First-principles data

crystal & space group & case & functional & remark & result \\
\hline
Zr$_3$Fe$_2$Ir intermetallic & P4/mmm & (110) face, 9.0 Å thick film & HISS & - & density of states within about 0.2 eV of the Fermi energy 0.373 states/eV per atom; spin polarisation of the electronic states near the Fermi level 32.77 %; highest spin magnetic moment among all atomic sites 2.883 μB \\
rutile iridium dioxide & - & Ca$_{\mathrm{Ir}}$, 1 in every 8 substituted & r2SCAN & - & substitution energy -3.07 eV \\
Co2NiCu & I-4m2 & (100) surface, 3.5 Å film & PBEsol & - & surface energy per unit area 2.46 J/m^2 \\
VHfSi$_2$O$_7$ & C2 & Vac$_{\mathrm{O}}^{0}$ (site 2 of 4), supercell size: 33 atoms & HSE06 & - & largest atomic shift in the host crystal 0.238 angstrom \\
chalcopyrite-type zinc tin antimonide & - & Mn$_{\mathrm{Sn}}$, 10% Mn substitution & LDA & doubtful: the moment doesn't fit the electron count, so bands are partly filled on this k-mesh & calculated energy gap between occupied and unoccupied states 0.000 eV \\
LaZn2GaAl & Imm2 & (100) surface, 10.5 Å film & mBEEF & - & vacuum work function 3.94 eV \\
CrCuSr$_2$O$_3$S & P4/nmm & (100) face, 5.8 Å thick film & PBEsol & - & highest spin magnetic moment among all atomic sites 2.346 μB \\
Ca$_2$GeP$_2$ & Cmc2$_1$ & - & r²SCAN+D3(BJ) & - & calculated E$_{gap}$ 0.37 eV \\
GaAgSe$_2$O$_8$ & C2/m & V$_{\mathrm{Ga}}^{0}$, 48-atom supercell, elemental reference states & r²SCAN+D3(BJ)-ATM & - & ΔE$_f$ 8.07 eV \\
Mn5Si3-type Zr$_5$Si$_3$ & P6$_3$/mcm & Nb$_{\mathrm{Zr}}$ (8-fold site), 1 in every 20 substituted & r²SCAN+SOC & doubtful: it includes the strain energy of another functional's geometry & substitution energy 0.10 eV \\
potassium titanium niobium oxide K$_3$TiNb$_2$O$_9$ & P$\bar{3}$m1 & Nb$_{\mathrm{K}}^{0}$ (site 2 of 2), 30-atom supercell, elemental reference states & r2SCAN & - & ΔE$_f$ -1.96 eV \\
calcium bismuth sulfide CaBi$_2$S$_4$ & R$\bar{3}$m & two-dimensional (2D) nanosheet, thickness of 2 layers & HISS & - & IP 7.06 eV \\
magnesium zinc oxide MgZn$_7$O$_8$ & C2 & V$_{\mathrm{O}}^{0}$ (site 1 of 4), supercell size: 32 atoms & r2SCAN & - & average outward breathing displacement of the defect's nearest neighbours -0.213 angstrom; largest atomic shift in the host crystal 0.220 angstrom \\
yttrium iridium boride YIr$_3$B$_2$ & P6/mmm & - & OFR2 & - & density of states within about 0.4 eV of the Fermi energy 0.328 states/eV per atom \\
scandium copper selenide Sc$_2$CuSe & P2$_1$/m & S$_{\mathrm{Se}}$, 1 in every 8 substituted & r2SCAN & - & density of states within about 0.4 eV of the Fermi energy 0.634 states/eV per atom \\
Ni$_2$B (dinickel boride) & Pnma & (001) face, 6.2 Å thick film & r²SCAN+rVV10 & - & surface energy per unit area 2.68 J/m^2 \\
V$_3$Mo intermetallic & Cmcm & (010) face, 8.4 Å thick film & HSE06 & - & density of states within about 0.2 eV of the Fermi energy 0.939 states/eV per atom \\
barium gold gallium silicide BaAu$_2$GaSi & Cmme & Ni$_{\mathrm{Au}}$ (4-fold site), 1 in every 12 substituted & HSE06 & - & substitution energy 0.28 eV \\
In$_5$N$_4$P & R3m & (11$\bar{2}$0) face, 5.4 Å thick film & PBEsol & - & IP 5.04 eV \\
cubic H6K2Mn & Fm-3m, No. 225 & - & SevenNet-0 (machine-learned potential) & - & E$_{form}$ -0.15 eV atom⁻¹ \\
cesium beryllium phosphide Cs$_4$BeP$_2$ & R$\bar{3}$m & - & PBEsol & - & E$_{form}$ -0.37 eV atom⁻¹ \\
magnesium titanium nitride MgTi$_4$N$_5$ & Immm & (001) face, 22.4 Å thick film & HSE06 & doubtful: it includes the strain energy of another functional's geometry & surface energy per unit area 3.10 J/m^2 \\
La4HfAs5 & I4 & (100) surface, 9.4 Å film & optB88-vdW & - & calculated E$_{gap}$ 0.00 eV \\
In2Ga3P4As & Cm & (010) surface, 8.0 Å film & HISS+SOC & - & calculated E$_{gap}$ 2.16 eV \\